Relaxed structures from a DFT study of P on Rh's site at the 1/2⟨110⟩ edge dislocation in Rh (Fm-3m)

They can include metastable forms and reference structures, such as a clean host or a free molecule. Learned potentials proposed many of the starting structures, and made any amorphous part.

The defect in the dipole's cell (PRh743), relaxed in PBEsol with the first 502 atoms held:
744
Lattice="41.6992 0 0 0.0692 26.1953 2.3156 0 0 9.2623" pbc="T T T"
Rh 16.78 1.034 0.742
Rh 36.153 1.019 0.745
Rh 14 1.176 0.719
Rh 11.214 1.309 0.691
Rh 22.491 7.32 0.716
Rh 25.157 7.276 0.715
Rh 27.825 7.275 0.715
Rh 30.493 7.317 0.715
Rh 19.832 7.403 0.717
Rh 33.156 7.396 0.716
Rh 17.188 7.516 0.725
Rh 35.806 7.503 0.72
Rh 38.43 7.634 0.739
Rh 25.084 0.738 0.801
Rh 27.861 0.737 0.801
Rh 22.314 0.795 0.788
Rh 30.628 0.792 0.788
Rh 19.55 0.901 0.766
Rh 33.389 0.894 0.767
Rh 14.578 7.658 0.751
Rh 12.017 7.824 0.811
Rh 41.007 7.792 0.788
Rh 1.848 7.905 0.868
Rh 4.384 7.889 0.949
Rh 9.481 7.899 0.9
Rh 6.939 7.875 0.963
Rh 7.033 3.547 1.344
Rh 12.718 3.399 1.441
Rh 1.308 3.503 1.411
Rh 9.903 3.521 1.391
Rh 4.162 3.551 1.354
Rh 23.942 16.073 1.432
Rh 26.51 16.068 1.42
Rh 29.078 16.066 1.433
Rh 23.738 2.932 1.529
Rh 26.478 2.904 1.532
Rh 29.216 2.93 1.529
Rh 20.998 3.008 1.517
Rh 31.953 3.004 1.519
Rh 18.252 3.119 1.499
Rh 34.696 3.109 1.502
Rh 37.447 3.234 1.481
Rh 15.493 3.253 1.474
Rh 40.213 3.371 1.452
Rh 21.224 9.548 1.485
Rh 23.859 9.484 1.477
Rh 26.498 9.463 1.474
Rh 29.138 9.481 1.477
Rh 31.776 9.541 1.483
Rh 18.597 9.649 1.496
Rh 34.407 9.638 1.492
Rh 15.987 9.783 1.515
Rh 37.022 9.764 1.509
Rh 13.395 9.936 1.548
Rh 21.361 16.123 1.467
Rh 31.661 16.115 1.47
Rh 34.248 16.243 1.51
Rh 18.775 16.253 1.508
Rh 16.181 16.405 1.539
Rh 10.809 10.058 1.59
Rh 13.569 16.535 1.557
Rh 5.607 5.671 1.94
Rh 2.731 5.662 2.002
Rh 8.459 5.662 1.965
Rh 11.401 5.601 2.108
Rh 25.235 18.293 2.093
Rh 27.79 18.286 2.097
Rh 16.992 5.339 2.244
Rh 35.967 5.327 2.25
Rh 14.24 5.472 2.208
Rh 38.702 5.452 2.223
Rh 41.498 5.583 2.156
Rh 22.575 11.704 2.241
Rh 25.194 11.664 2.229
Rh 27.812 11.662 2.229
Rh 30.432 11.698 2.241
Rh 22.695 18.273 2.163
Rh 30.329 18.262 2.172
Rh 20.159 18.365 2.249
Rh 22.426 5.138 2.272
Rh 25.132 5.09 2.277
Rh 27.836 5.09 2.277
Rh 30.541 5.136 2.273
Rh 19.714 5.225 2.262
Rh 33.25 5.219 2.264
Rh 19.958 11.789 2.258
Rh 33.052 11.78 2.257
Rh 17.351 11.916 2.278
Rh 35.662 11.901 2.276
Rh 14.754 12.065 2.305
Rh 12.157 12.201 2.336
Rh 32.866 18.359 2.256
Rh 17.592 18.531 2.305
Rh 14.976 18.669 2.328
Rh 18.145 25.012 2.33
Rh 34.92 25 2.33
Rh 15.367 25.154 2.306
Rh 12.598 25.284 2.283
Rh 23.721 24.787 2.385
Rh 26.539 24.764 2.396
Rh 29.353 24.784 2.384
Rh 20.931 24.876 2.357
Rh 32.139 24.871 2.355
Rh 15.391 1.105 3.046
Rh 37.538 1.086 3.05
Rh 12.607 1.247 3.021
Rh 9.82 1.358 2.991
Rh 23.824 7.293 3.031
Rh 26.491 7.27 3.03
Rh 29.16 7.291 3.031
Rh 21.16 7.357 3.032
Rh 31.826 7.352 3.031
Rh 34.484 7.447 3.033
Rh 18.507 7.456 3.035
Rh 15.878 7.583 3.05
Rh 37.122 7.566 3.042
Rh 21.312 13.932 3.018
Rh 23.912 13.874 2.99
Rh 26.507 13.86 2.98
Rh 29.102 13.869 2.991
Rh 31.704 13.924 3.019
Rh 34.305 14.039 3.05
Rh 26.473 0.73 3.118
Rh 20.932 0.843 3.093
Rh 23.698 0.76 3.112
Rh 29.246 0.758 3.112
Rh 32.009 0.839 3.093
Rh 18.166 0.966 3.069
Rh 34.77 0.955 3.071
Rh 13.291 7.742 3.093
Rh 39.725 7.71 3.074
Rh 0.58 7.864 3.14
Rh 18.713 14.05 3.051
Rh 16.117 14.2 3.079
Rh 13.514 14.338 3.102
Rh 16.527 20.783 3.133
Rh 13.798 20.905 3.111
Rh 3.115 7.908 3.229
Rh 10.748 7.88 3.169
Rh 19.302 20.645 3.183
Rh 33.753 20.635 3.176
Rh 5.66 7.875 3.282
Rh 8.213 7.888 3.255
Rh 22.202 20.537 3.324
Rh 30.872 20.53 3.307
Rh 25.11 20.503 3.421
Rh 27.954 20.499 3.417
Rh 2.727 3.541 3.696
Rh 5.598 3.55 3.658
Rh 8.47 3.543 3.677
Rh 11.318 3.47 3.736
Rh 25.227 16.07 3.738
Rh 27.792 16.065 3.739
Rh 25.108 2.911 3.847
Rh 27.847 2.91 3.847
Rh 22.369 2.965 3.84
Rh 30.584 2.962 3.841
Rh 19.627 3.06 3.824
Rh 33.324 3.054 3.827
Rh 16.875 3.184 3.803
Rh 36.07 3.17 3.808
Rh 14.108 3.325 3.774
Rh 38.828 3.302 3.783
Rh 41.604 3.441 3.75
Rh 22.541 9.511 3.796
Rh 25.179 9.468 3.791
Rh 27.818 9.467 3.79
Rh 30.457 9.506 3.795
Rh 19.909 9.594 3.805
Rh 33.093 9.586 3.803
Rh 17.29 9.713 3.82
Rh 35.717 9.698 3.815
Rh 38.323 9.835 3.837
Rh 14.689 9.859 3.846
Rh 22.653 16.088 3.763
Rh 30.368 16.08 3.765
Rh 20.069 16.18 3.804
Rh 32.954 16.171 3.806
Rh 17.48 16.331 3.841
Rh 12.102 10.006 3.884
Rh 9.517 10.087 3.924
Rh 14.877 16.474 3.865
Rh 20.824 22.717 3.941
Rh 32.239 22.713 3.938
Rh 18.038 22.864 3.904
Rh 15.274 23.003 3.876
Rh 23.664 22.631 3.999
Rh 26.537 22.621 4.026
Rh 29.408 22.625 3.994
Rh 9.921 5.642 4.338
Rh 4.181 5.672 4.271
Rh 7.027 5.668 4.258
Rh 1.252 5.631 4.398
Rh 23.962 18.278 4.437
Rh 26.513 18.297 4.4
Rh 29.061 18.266 4.444
Rh 15.623 5.404 4.545
Rh 12.839 5.542 4.488
Rh 40.089 5.519 4.515
Rh 26.503 11.659 4.543
Rh 21.428 18.301 4.524
Rh 31.596 18.293 4.532
Rh 23.779 5.109 4.591
Rh 26.484 5.084 4.593
Rh 29.188 5.107 4.591
Rh 21.071 5.178 4.583
Rh 31.895 5.173 4.585
Rh 18.355 5.279 4.57
Rh 34.607 5.27 4.573
Rh 37.33 5.388 4.554
Rh 21.266 11.741 4.565
Rh 23.885 11.679 4.55
Rh 29.122 11.675 4.55
Rh 31.743 11.733 4.564
Rh 18.653 11.848 4.583
Rh 34.359 11.836 4.581
Rh 16.052 11.989 4.606
Rh 13.456 12.138 4.636
Rh 18.882 18.449 4.597
Rh 16.289 18.604 4.635
Rh 16.755 25.083 4.633
Rh 13.981 25.221 4.61
Rh 22.324 24.823 4.688
Rh 25.126 24.769 4.709
Rh 27.951 24.767 4.708
Rh 30.748 24.82 4.686
Rh 19.538 24.941 4.658
Rh 33.53 24.933 4.658
Rh 11.214 1.309 5.322
Rh 22.491 7.32 5.347
Rh 25.157 7.276 5.346
Rh 27.825 7.275 5.346
Rh 30.493 7.317 5.347
Rh 19.832 7.403 5.348
Rh 33.156 7.396 5.347
Rh 22.613 13.896 5.318
Rh 25.21 13.864 5.298
Rh 27.803 13.86 5.298
Rh 30.403 13.889 5.319
Rh 20.012 13.984 5.35
Rh 25.084 0.738 5.432
Rh 27.861 0.737 5.432
Rh 22.314 0.795 5.419
Rh 30.628 0.792 5.419
Rh 19.55 0.901 5.397
Rh 33.389 0.894 5.398
Rh 16.78 1.034 5.373
Rh 36.153 1.019 5.376
Rh 14 1.176 5.35
Rh 17.188 7.516 5.356
Rh 35.806 7.503 5.351
Rh 38.43 7.634 5.37
Rh 14.578 7.658 5.382
Rh 12.017 7.824 5.443
Rh 41.007 7.792 5.419
Rh 33.005 13.975 5.351
Rh 17.415 14.124 5.381
Rh 14.817 14.272 5.407
Rh 15.16 20.847 5.436
Rh 1.848 7.905 5.5
Rh 9.481 7.899 5.531
Rh 32.336 20.574 5.542
Rh 17.906 20.715 5.468
Rh 4.384 7.889 5.58
Rh 6.939 7.875 5.594
Rh 20.728 20.582 5.555
Rh 23.672 20.511 5.707
Rh 26.531 20.5 5.743
Rh 29.397 20.505 5.696
Rh 1.308 3.503 6.042
Rh 7.033 3.547 5.975
Rh 9.903 3.521 6.022
Rh 4.162 3.551 5.985
Rh 20.998 3.008 6.148
Rh 18.252 3.119 6.13
Rh 34.696 3.109 6.133
Rh 37.447 3.234 6.112
Rh 15.493 3.252 6.105
Rh 12.718 3.399 6.072
Rh 40.213 3.371 6.083
Rh 21.224 9.548 6.116
Rh 23.859 9.484 6.108
Rh 26.498 9.463 6.105
Rh 29.138 9.481 6.108
Rh 31.776 9.541 6.114
Rh 18.597 9.649 6.127
Rh 34.407 9.638 6.123
Rh 15.987 9.783 6.147
Rh 37.022 9.764 6.14
Rh 21.361 16.123 6.098
Rh 23.942 16.073 6.063
Rh 26.51 16.068 6.051
Rh 29.078 16.066 6.064
Rh 31.661 16.115 6.101
Rh 34.248 16.243 6.141
Rh 18.775 16.253 6.139
Rh 23.738 2.932 6.16
Rh 26.478 2.904 6.163
Rh 29.216 2.93 6.161
Rh 31.953 3.004 6.15
Rh 13.395 9.936 6.179
Rh 10.809 10.058 6.221
Rh 16.181 16.405 6.17
Rh 13.569 16.535 6.188
Rh 19.427 22.79 6.237
Rh 33.633 22.782 6.235
Rh 16.654 22.935 6.205
Rh 13.897 23.066 6.181
Rh 25.101 22.624 6.336
Rh 27.972 22.62 6.333
Rh 22.235 22.659 6.284
Rh 30.832 22.655 6.279
Rh 2.731 5.662 6.633
Rh 5.607 5.671 6.571
Rh 8.459 5.662 6.597
Rh 11.401 5.601 6.739
Rh 25.235 18.293 6.724
Rh 27.79 18.286 6.728
Rh 14.24 5.472 6.839
Rh 41.498 5.583 6.787
Rh 22.695 18.273 6.794
Rh 30.329 18.262 6.803
Rh 22.426 5.138 6.903
Rh 25.132 5.09 6.908
Rh 27.836 5.09 6.908
Rh 30.541 5.136 6.904
Rh 19.714 5.225 6.893
Rh 33.25 5.219 6.895
Rh 16.992 5.339 6.875
Rh 35.967 5.327 6.881
Rh 38.702 5.452 6.854
Rh 22.575 11.704 6.872
Rh 25.194 11.664 6.86
Rh 27.812 11.662 6.861
Rh 30.432 11.698 6.872
Rh 19.958 11.789 6.889
Rh 33.052 11.78 6.888
Rh 17.351 11.916 6.909
Rh 35.662 11.901 6.907
Rh 14.754 12.065 6.936
Rh 20.159 18.365 6.88
Rh 32.866 18.359 6.887
Rh 17.592 18.531 6.936
Rh 15.367 25.154 6.937
Rh 12.598 25.284 6.914
Rh 12.157 12.201 6.967
Rh 14.976 18.669 6.959
Rh 23.721 24.787 7.016
Rh 26.539 24.764 7.027
Rh 29.353 24.784 7.015
Rh 20.931 24.876 6.988
Rh 32.139 24.871 6.986
Rh 18.145 25.012 6.961
Rh 34.92 25 6.961
Rh 9.82 1.358 7.622
Rh 21.312 13.932 7.649
Rh 23.912 13.874 7.621
Rh 26.507 13.86 7.611
Rh 29.102 13.869 7.622
Rh 31.704 13.924 7.65
Rh 26.473 0.73 7.749
Rh 20.932 0.843 7.724
Rh 23.698 0.76 7.743
Rh 29.246 0.758 7.742
Rh 32.009 0.839 7.724
Rh 18.166 0.966 7.7
Rh 34.77 0.955 7.702
Rh 15.391 1.105 7.677
Rh 37.538 1.086 7.681
Rh 12.607 1.247 7.652
Rh 23.824 7.293 7.662
Rh 26.491 7.27 7.661
Rh 29.16 7.291 7.662
Rh 21.16 7.357 7.663
Rh 31.826 7.352 7.662
Rh 34.484 7.447 7.663
Rh 18.507 7.456 7.666
Rh 15.878 7.583 7.681
Rh 37.122 7.566 7.673
Rh 13.291 7.742 7.723
Rh 39.725 7.71 7.705
Rh 34.305 14.039 7.682
Rh 18.713 14.05 7.682
Rh 16.117 14.2 7.711
Rh 13.514 14.338 7.733
Rh 13.798 20.905 7.742
Rh 0.58 7.864 7.771
Rh 10.748 7.88 7.8
Rh 19.302 20.645 7.814
Rh 33.753 20.635 7.808
Rh 16.527 20.783 7.764
Rh 3.115 7.909 7.86
Rh 5.66 7.875 7.913
Rh 8.213 7.888 7.885
Rh 30.872 20.53 7.938
Rh 22.202 20.537 7.955
Rh 27.955 20.499 8.048
Rh 25.11 20.503 8.052
Rh 2.727 3.541 8.327
Rh 5.598 3.55 8.288
Rh 8.47 3.543 8.308
Rh 16.874 3.183 8.434
Rh 36.07 3.17 8.439
Rh 14.108 3.325 8.405
Rh 38.828 3.302 8.414
Rh 41.604 3.441 8.381
Rh 11.318 3.469 8.366
Rh 22.541 9.511 8.427
Rh 25.179 9.468 8.421
Rh 27.818 9.467 8.421
Rh 30.457 9.506 8.426
Rh 19.909 9.594 8.436
Rh 33.093 9.586 8.434
Rh 35.717 9.698 8.446
Rh 22.653 16.088 8.394
Rh 25.227 16.07 8.369
Rh 27.792 16.065 8.37
Rh 30.368 16.08 8.396
Rh 20.069 16.18 8.434
Rh 32.954 16.171 8.437
Rh 25.108 2.911 8.478
Rh 27.847 2.91 8.478
Rh 22.369 2.965 8.471
Rh 30.584 2.962 8.472
Rh 19.627 3.06 8.455
Rh 33.324 3.054 8.457
Rh 17.29 9.713 8.451
Rh 38.323 9.835 8.468
Rh 14.689 9.859 8.477
Rh 12.102 10.006 8.515
Rh 17.48 16.331 8.471
Rh 14.877 16.474 8.496
Rh 18.038 22.864 8.535
Rh 15.274 23.003 8.507
Rh 9.517 10.087 8.555
Rh 23.664 22.631 8.631
Rh 29.408 22.625 8.625
Rh 20.824 22.717 8.572
Rh 32.239 22.713 8.569
Rh 26.537 22.621 8.657
Rh 4.181 5.672 8.902
Rh 7.027 5.668 8.889
Rh 1.251 5.631 9.029
Rh 9.921 5.642 8.969
Rh 26.513 18.297 9.031
Rh 12.839 5.542 9.119
Rh 40.089 5.519 9.145
Rh 23.962 18.278 9.068
Rh 29.061 18.266 9.075
Rh 23.779 5.109 9.221
Rh 26.484 5.084 9.224
Rh 29.188 5.107 9.222
Rh 21.071 5.178 9.214
Rh 31.895 5.173 9.216
Rh 18.355 5.279 9.201
Rh 34.607 5.27 9.204
Rh 15.623 5.404 9.176
Rh 37.33 5.388 9.185
Rh 21.266 11.741 9.196
Rh 23.885 11.679 9.181
Rh 26.503 11.659 9.174
Rh 29.122 11.675 9.181
Rh 31.743 11.733 9.195
Rh 18.653 11.848 9.214
Rh 34.359 11.836 9.212
Rh 16.052 11.989 9.237
Rh 21.428 18.301 9.155
Rh 31.596 18.293 9.163
Rh 18.882 18.449 9.228
Rh 13.981 25.221 9.241
Rh 13.456 12.138 9.266
Rh 16.289 18.604 9.266
Rh 22.324 24.823 9.319
Rh 25.126 24.769 9.34
Rh 27.95 24.767 9.339
Rh 30.748 24.82 9.317
Rh 19.538 24.941 9.289
Rh 33.53 24.933 9.288
Rh 16.755 25.083 9.264
Rh 22.613 13.896 9.949
Rh 25.21 13.864 9.928
Rh 27.803 13.861 9.929
Rh 30.403 13.889 9.95
Rh 20.012 13.984 9.981
Rh 33.005 13.975 9.982
Rh 17.415 14.124 10.012
Rh 14.817 14.272 10.038
Rh 17.906 20.715 10.099
Rh 15.16 20.847 10.066
Rh 20.728 20.582 10.186
Rh 32.336 20.574 10.173
Rh 23.673 20.511 10.338
Rh 29.397 20.505 10.327
Rh 26.531 20.5 10.374
Rh 16.654 22.935 10.836
Rh 13.897 23.066 10.812
Rh 22.235 22.659 10.915
Rh 30.833 22.655 10.91
Rh 19.427 22.79 10.867
Rh 33.633 22.782 10.866
Rh 25.101 22.624 10.966
Rh 27.972 22.619 10.964
Rh 38.925 1.153 0.724
Rh 0.006 1.285 0.7
Rh 2.791 1.38 0.671
Rh 5.601 1.408 0.656
Rh 8.422 1.39 0.664
Rh 39.621 9.912 1.538
Rh 36.845 16.39 1.539
Rh 0.509 10.044 1.577
Rh 3.093 10.105 1.612
Rh 5.663 10.103 1.631
Rh 8.228 10.102 1.623
Rh 39.46 16.52 1.559
Rh 0.388 16.621 1.57
Rh 10.94 16.634 1.567
Rh 3.025 16.684 1.575
Rh 5.664 16.711 1.58
Rh 8.301 16.694 1.576
Rh 7.062 25.437 2.249
Rh 38.264 12.043 2.299
Rh 40.864 12.188 2.33
Rh 35.439 18.519 2.308
Rh 38.059 18.653 2.328
Rh 12.329 18.78 2.334
Rh 40.712 18.761 2.33
Rh 6.996 18.897 2.331
Rh 9.668 18.859 2.333
Rh 37.694 25.135 2.308
Rh 40.46 25.262 2.287
Rh 1.519 25.37 2.266
Rh 4.287 25.433 2.251
Rh 9.834 25.386 2.26
Rh 1.766 12.274 2.359
Rh 4.364 12.309 2.382
Rh 6.956 12.316 2.388
Rh 9.555 12.282 2.368
Rh 1.68 18.844 2.36
Rh 4.324 18.893 2.354
Rh 40.314 1.221 3.028
Rh 1.398 1.339 3.001
Rh 4.191 1.401 2.977
Rh 7.015 1.404 2.972
Rh 36.904 14.183 3.077
Rh 39.506 14.32 3.098
Rh 0.423 14.427 3.116
Rh 10.899 14.441 3.119
Rh 3.044 14.493 3.135
Rh 5.661 14.516 3.14
Rh 8.281 14.499 3.134
Rh 36.522 20.768 3.131
Rh 39.25 20.885 3.112
Rh 0.259 20.987 3.099
Rh 11.083 21.004 3.097
Rh 2.969 21.053 3.095
Rh 5.675 21.09 3.087
Rh 8.373 21.066 3.092
Rh 35.546 16.319 3.842
Rh 1.57 23.201 3.843
Rh 9.782 23.216 3.84
Rh 4.302 23.26 3.835
Rh 7.041 23.263 3.836
Rh 40.915 9.983 3.871
Rh 1.802 10.084 3.912
Rh 4.379 10.106 3.941
Rh 6.945 10.101 3.945
Rh 38.15 16.456 3.866
Rh 12.255 16.59 3.878
Rh 40.773 16.575 3.877
Rh 1.713 16.665 3.895
Rh 4.327 16.724 3.904
Rh 6.98 16.709 3.89
Rh 9.621 16.668 3.887
Rh 35.019 22.852 3.903
Rh 37.78 22.985 3.877
Rh 12.524 23.124 3.855
Rh 40.53 23.103 3.859
Rh 36.964 11.971 4.603
Rh 39.562 12.115 4.629
Rh 34.149 18.441 4.602
Rh 36.752 18.589 4.638
Rh 13.652 18.729 4.647
Rh 39.385 18.712 4.649
Rh 10.992 18.824 4.65
P 3.022 18.989 4.607
Rh 36.308 25.068 4.634
Rh 39.077 25.2 4.613
Rh 0.14 25.32 4.591
Rh 11.216 25.341 4.586
Rh 2.901 25.405 4.572
Rh 5.673 25.442 4.563
Rh 8.45 25.418 4.568
Rh 0.464 12.234 4.66
Rh 10.856 12.249 4.668
Rh 3.066 12.3 4.689
Rh 5.662 12.311 4.703
Rh 8.256 12.3 4.696
Rh 0.362 18.805 4.652
Rh 5.644 18.901 4.652
Rh 8.331 18.885 4.651
Rh 0.006 1.285 5.33
Rh 2.791 1.378 5.304
Rh 5.602 1.407 5.286
Rh 8.419 1.387 5.294
Rh 38.928 1.15 5.354
Rh 35.604 14.11 5.38
Rh 38.205 14.254 5.404
Rh 12.208 14.395 5.426
Rh 40.815 14.38 5.422
Rh 1.734 14.463 5.439
Rh 9.589 14.475 5.443
Rh 37.887 20.83 5.435
Rh 40.608 20.939 5.422
Rh 1.629 21.007 5.403
Rh 9.729 21.042 5.408
Rh 12.439 20.958 5.418
Rh 4.311 21.066 5.4
Rh 7.022 21.084 5.407
Rh 4.351 14.507 5.451
Rh 6.969 14.512 5.452
Rh 35.147 20.702 5.464
Rh 2.936 23.234 6.15
Rh 5.677 23.273 6.149
Rh 39.62 9.91 6.168
Rh 0.509 10.043 6.207
Rh 3.093 10.103 6.244
Rh 36.845 16.39 6.171
Rh 39.46 16.522 6.187
Rh 0.39 16.618 6.199
Rh 10.939 16.634 6.199
Rh 3.023 16.69 6.199
Rh 5.661 16.707 6.209
Rh 8.3 16.696 6.204
Rh 36.401 22.92 6.205
Rh 39.153 23.047 6.182
Rh 0.197 23.157 6.164
Rh 8.415 23.246 6.152
Rh 11.152 23.175 6.163
Rh 5.663 10.103 6.262
Rh 8.229 10.099 6.254
Rh 38.263 12.043 6.931
Rh 35.439 18.519 6.939
Rh 1.68 18.842 6.949
Rh 4.317 18.89 6.945
Rh 37.694 25.135 6.939
Rh 40.463 25.258 6.916
Rh 1.521 25.369 6.897
Rh 4.285 25.431 6.882
Rh 7.059 25.433 6.878
Rh 9.834 25.386 6.892
Rh 40.862 12.182 6.959
Rh 1.765 12.273 6.99
Rh 4.366 12.308 7.013
Rh 6.958 12.31 7.017
Rh 9.555 12.281 6.999
Rh 38.058 18.653 6.962
Rh 12.329 18.78 6.965
Rh 40.711 18.766 6.97
Rh 6.995 18.901 6.969
Rh 9.668 18.859 6.968
Rh 1.397 1.34 7.631
Rh 4.191 1.402 7.607
Rh 7.014 1.404 7.604
Rh 40.315 1.221 7.659
Rh 36.904 14.183 7.708
Rh 39.508 14.321 7.729
Rh 0.425 14.429 7.747
Rh 39.249 20.887 7.74
Rh 0.261 20.987 7.726
Rh 11.084 21.005 7.728
Rh 2.967 21.055 7.727
Rh 5.671 21.088 7.715
Rh 8.373 21.068 7.72
Rh 10.899 14.441 7.75
Rh 3.043 14.492 7.764
Rh 5.661 14.515 7.77
Rh 8.28 14.498 7.764
Rh 36.521 20.768 7.762
Rh 40.914 9.983 8.503
Rh 1.802 10.085 8.544
Rh 35.545 16.318 8.473
Rh 38.15 16.458 8.497
Rh 12.256 16.589 8.509
Rh 40.773 16.575 8.509
Rh 1.708 16.661 8.521
Rh 4.343 16.706 8.526
Rh 6.982 16.707 8.523
Rh 9.621 16.668 8.518
Rh 35.019 22.852 8.534
Rh 37.78 22.985 8.508
Rh 12.524 23.124 8.486
Rh 40.527 23.103 8.489
Rh 1.566 23.198 8.469
Rh 9.782 23.216 8.472
Rh 4.306 23.256 8.461
Rh 7.043 23.263 8.466
Rh 4.38 10.107 8.572
Rh 6.945 10.101 8.577
Rh 36.964 11.971 9.233
Rh 34.146 18.441 9.233
Rh 39.077 25.2 9.244
Rh 0.14 25.32 9.223
Rh 11.216 25.34 9.217
Rh 2.902 25.403 9.206
Rh 5.674 25.441 9.195
Rh 8.449 25.418 9.2
Rh 39.562 12.116 9.26
Rh 0.463 12.236 9.29
Rh 10.856 12.249 9.299
Rh 3.066 12.305 9.315
Rh 5.662 12.312 9.333
Rh 8.256 12.301 9.326
Rh 36.743 18.589 9.269
Rh 13.655 18.728 9.279
Rh 39.377 18.712 9.28
Rh 0.336 18.81 9.281
Rh 11.001 18.824 9.281
Rh 3.001 18.875 9.284
Rh 5.668 18.903 9.279
Rh 8.337 18.884 9.281
Rh 36.308 25.068 9.266
Rh 35.604 14.11 10.011
Rh 38.204 14.254 10.035
Rh 1.617 21.025 10.039
Rh 9.728 21.042 10.04
Rh 12.44 20.959 10.05
Rh 4.318 21.077 10.033
Rh 7.021 21.083 10.036
Rh 12.208 14.395 10.057
Rh 40.813 14.38 10.053
Rh 1.732 14.467 10.075
Rh 4.354 14.509 10.087
Rh 6.971 14.512 10.084
Rh 9.59 14.475 10.074
Rh 35.146 20.702 10.095
Rh 37.887 20.83 10.066
Rh 40.607 20.939 10.051
Rh 36.401 22.92 10.835
Rh 39.155 23.047 10.814
Rh 0.202 23.155 10.796
Rh 2.936 23.242 10.778
Rh 8.412 23.246 10.784
Rh 11.152 23.175 10.794
Rh 5.671 23.267 10.781
